PBEsol gives CuNi3 in Pm-3m (at 8 GPa) a min. optical phonon freq. at Γ (imag. as negative) of 221.0 1/cm.

SevenNet-0 (machine-learned potential) gives ScAlO3 in R3c (-1.5% biaxial strain in the (0001) plane) a min. optical phonon freq. at Γ (imag. as negative) of 234.9 1/cm.